First-principles data

crystal  space group  theory  result
Cs3CeY3Se8  R-3m  HSE06  theoretical E_g^dir 2.02 eV; theoretical band gap with SOC 1.76 eV; theoretical lowest direct bandgap including spin-orbit interaction 1.84 eV
Sr6S5  C2/m  HSE06  theoretical E_g^dir 0.78 eV; theoretical band gap with SOC 0.71 eV
ScBi2TlO6  R3  HSE06  theoretical E_g^dir 3.83 eV; theoretical band gap with SOC 3.49 eV; theoretical lowest direct bandgap including spin-orbit interaction 3.65 eV
AuPdCs2O4  Amm2  HSE06  theoretical E_g^dir 1.24 eV
In2ZrSe3  P21/m  HSE06  theoretical E_g^dir 0.47 eV; theoretical band gap with SOC 0.35 eV; theoretical lowest direct bandgap including spin-orbit interaction 0.46 eV
malayaite (SnCaSiO5)  -  GW (G0W0@r2SCAN)  theoretical E_g^dir 6.44 eV; Z factor at the valence band edge 0.79; QP renormalization factor Z_CBM 0.85; theoretical band gap with SOC 6.35 eV; theoretical lowest direct bandgap including spin-orbit interaction 6.44 eV
Be2LiNa2H7  P-421m  HSE06  theoretical E_g^dir 6.11 eV; theoretical band gap with SOC 5.94 eV
RbAs2Cl8  C2/m  HSE06  theoretical E_g^dir 1.15 eV
TcTl2Cl6  P-3m1  r2SCAN+rVV10  theoretical E_g^dir 2.01 eV; theoretical band gap with SOC 1.79 eV
HfNiZnO4  Imma  HSE06  theoretical E_g^dir 4.16 eV; theoretical band gap with SOC 4.16 eV
LaLiRbBr5  C2/c  HSE06  theoretical E_g^dir 5.36 eV; theoretical band gap with SOC 5.24 eV; theoretical lowest direct bandgap including spin-orbit interaction 5.24 eV
AuTlBr2Cl2  C2/c  HSE06  theoretical E_g^dir 2.38 eV; theoretical band gap with SOC 2.35 eV; theoretical lowest direct bandgap including spin-orbit interaction 2.37 eV